DFT results

Crystal  Functional  Remark  Minimum activation energy over directions, referenced to bulk diffusion [eV]  Lowest grain-boundary diffusion activation energy relative to bulk, including the segregation energy [eV]
Cl diffusion along the Σ5 (001) twist grain boundary in fcc Cu  PBEsol  the same calculation in r2SCAN missed its lab check; may depend on the cell's width  -0.63  -1.43